Calculations on Mo(CO)6* on NH-precovered Mo(321), 10.8 NH nm⁻² (1.67 nm² cell) with RPBE//rev-vdW-DF2 (remark: the same calculation in rev-vdW-DF2 missed its lab check on clean surfaces; an adsorbed state may be short-lived; it binds differently on the clean surface) yield an adsorption energy penalty vs. the clean surface (positive = weaker binding) of 2.55 eV.
With LAK on r2SCAN geometries, we obtain for an O atom (bonded to 1 In and 3 Zn; 3.21 Å from the defect) at interstitial H (charge -1; as a hydroxyl; nearest metals Zn at 2.3 Å, Zn at 2.5 Å, Zn at 2.7 Å, In at 2.7 Å and In at 2.7 Å) in amorphous In-Zn oxide (In:Zn = 1:3) (remark: such values missed their lab check; a learned potential made the glass; it may ionize in a larger cell; metals trap two of the electrons, and in HSE06 such forms are almost never as stable as charge +1) a ¹⁷O quadrupole coupling constant (C_Q) of -2.82 MHz.
With DFT (r2SCAN), we obtain for S on Ge's site next to interstitial O in diamond-cubic Ge (space group Fd-3m) (in its lowest form at each charge) a (+1/0) thermodynamic transition level above the valence band edge of 0.30 eV, a ∂(ε(+1/0) − E_VBM)/∂P of -15 meV/GPa and a linear pressure coefficient of E_CBM − ε(+1/0) of 62 meV/GPa.
With optB88-vdW on rev-vdW-DF2 geometries, we obtain for an ordered monolayer of the alcohol C4H10O (R-OH → RO* + H*, R = butyl, H* on a surface anion) on bare wurtzite ZnO(10-10) (3.98 molecules per nm², 2 per cell) (remark: not checked against measurements; protons moved, so the layer isn't quite the equation's product) a per-molecule reaction energy ΔEr (from the uncoated surface and gaseous reactant, ΔEr < 0 favorable) of -1.85 eV.
With HSE06//r2SCAN+rVV10, we obtain for the removal of one surface atom as PF3(g) on initially bare InP(110), after adsorbing 8.2 HF per nm² (1.47 nm² cell) (remark: not checked against measurements; a rebuilt layer, which a real surface needn't reach; an upper bound) an E_removal (easiest site found, any ligands from the surface) of 1.87 eV.
Calculations on a Ga vacancy with added H near the interface of amorphous HfO2 on amorphous InGaZnO4 (1.0 Å into the amorphous InGaZnO4 from interface 1) with hybrid DFT (HSE06) (remark: one site in one model; includes a wider rearrangement of the stack; an unsure charge correction; a broken-symmetry spin state; not checked against measurements) yield a hydrogen binding energy (positive when bound, relative to the free atom) for a charge-conserving reaction at q = +4 of 4.87 eV, an energy required to remove the H atom to a free atom, with the Fermi level at the VBM of amorphous InGaZnO4 of 4.87 eV and a H binding energy with EF at midgap of a-InGaZnO4 (free-atom reference, positive = bound) of 4.78 eV.
Calculations on randomly placed Si atoms on Fe sites in FeSi2 (space group P4/mmm) (6.2 per 100 lattice sites, or 19% of the Fe sites, begun with parallel moments, atoms at rest, averaged over directions, two spin channels in parallel) with PBEsol + Kubo-Greenwood (remark: spin mixing could raise it; the true value may be far higher, owing to localization; the host has few or slow carriers, so it may be off severalfold; a cell changed shape, which a film might not allow) yield a residual (zero-temperature) resistivity of 276 μΩ·cm and a ratio of residual resistivity ρ0 to defect content of 44 μΩ cm per % of sites.
Calculations on the reaction SiH3N(CH3)2* → N(CH3)2* + SiH3* on Si-terminated TaSi2(10-12) precovered with 7.9 CH3 per nm² (1.53 nm² cell) with RPBE//rev-vdW-DF2 (remark: the surface itself rearranges; an adsorbed state may be short-lived; it may split as it lands; the layer has a lower arrangement that the search missed; the saddle has no imaginary mode on a rigid slab; the layer rearranges into a higher form than its reference, and a lower one may exist; the reactant is unbound in this method, so this means little) yield a forward barrier Ea,fwd, referenced to the adsorbed reactant of 2.73 eV.
Calculations on the H–vacancy complex (H_i–V_W) in 2H-tungsten disulphide (2H polytype, at the measured lattice, charge -1, Cs symmetry) with DFT (r2SCAN) (remark: the ground state's spin is unsure) yield a H–S bond length at the defect of 1.353 angstrom and a net μ_spin of 2 μB.
With DD-RSH-CAM, we obtain for a Pt dopant on a Zn site in sphalerite (zinc(II) sulfide) (remark: spin-orbit coupling matters here, and is left out; a charge may not be stable; less sure for a partly filled d or f shell) a (-1/-2) thermodynamic transition level above the valence band edge of 3.44 eV and a (-1/-2) thermodynamic transition level below the conduction band edge of 0.66 eV.
Calculations on diffusion of the interstitial N in bulk NiAl with r2SCAN+rVV10 (remark: the same calculation in r2SCAN missed its lab check) yield a migration energy (Em) of 0.55 eV.
With rev-vdW-DF2, we obtain for the reaction Si2Cl6* → 2 SiCl3* on Ni/Si-terminated NiSi(010) (axes b < a < c) (remark: a lower path, on which other bonds change too, may exist; DFT didn't follow the whole path) a length of the breaking Si-Si bond at the TS of 2.36 angstrom, a magnitude of the imaginary vibrational wavenumber at the saddle point, slab kept rigid of 76 cm-1, a transition-state net Bader charge of the adsorbate of -0.28 e and a ZPE difference between transition state and initial state of -0.02 eV.
Calculations on the reaction Hf(tfac)2* + F* + Htfac(g) → Hf(tfac)3* + HF(g) (tfac = trifluoroacetylacetonate) at a top Hf atom (originally bonded to 6 F; already out on the surface, 6.3 Å from its lattice site) on fluorinated m-HfO2(-111) with 18.3 F/nm² (in a rebuilt form of the surface, 1.31 nm² cell) with r2SCAN+rVV10 (remark: not checked against measurements; a state may be metastable; crowded by its periodic images; the surface has many rebuilt forms, and lower ones may exist; the surface is metastable, as it has a lower form) yield a reaction energy for uptake of the ligand of 0.55 eV.
Calculations on aqueous Si-Ge scission with HF as the etching species (Si(GeH3)(OH)2-GeH3 cluster for SiGe) (4 further explicit waters, etchant at 1 mol/L, associative path) with r2SCAN-D4/SMD//B3LYP-D4 (remark: this method missed its lab check; in ωB97M-V/SMD it lies below a neighboring minimum, so is no barrier from that side) yield a ΔG(separated reactants → H-transfer TS3) at 25 °C of 19.6 kJ/mol.
Calculations on a Ga atom (bonded to 3 Cl, and to O of the surface) of intact adsorbed GaCl3 on α-quartz SiO2(0001) surface at a geminal hydroxyl coverage of 9.7 nm⁻² (coverage 0.70 per nm²) with PBEsol ΔSCF on r2SCAN+rVV10 geometries (remark: its lab check passed, but had no case like this; its calibration, in a metal, may not carry over) yield an EB(Ga 2p3/2) (adsorbate-free surface E_vac = 0, calibrated to one experimental line) of 1124.15 eV.
With DD-PBE0 on HSE06 geometries, we obtain for the Si–O complex (Si_Al–O_N) in 2H-aluminium nitride (charge +1, spin 1/2, about Cs symmetry, nucleus: Al with 4 N at 1.88 to 1.91 Å, 2.99 Å from the atom with the most spin, mean of 2 alike) (remark: this charge is never the stable one; the isotropic part lacks core polarization) an a_iso(²⁷Al) of 5.69 MHz and a ²⁷Al anisotropic hyperfine constant b (A∥ = a + 2b) of 1.14 MHz.